Task: estimate the MACE-MPA-0+D3(BJ) (machine-learned potential) result for an isolated sheet of ordered Zr<sub>0.5</sub>Ti<sub>0.5</sub>Se<sub>2</sub> (remark: doubtful: the cell and its end members may not have kept one structure).
Answer: E<sub>mix</sub> (reference: TiSe<sub>2</sub> and ZrSe<sub>2</sub> sheets of the same type) 19.05 meV per atom

Q: What does PBEsol give for an isolated sheet of ordered Zr<sub>0.25</sub>Ti<sub>0.75</sub>Se<sub>2</sub> (remark: doubtful: the cell and its end members may not have kept one structure)?
A: The E<sub>mix</sub> (reference: TiSe<sub>2</sub> and ZrSe<sub>2</sub> sheets of the same type) is 14.76 meV per atom.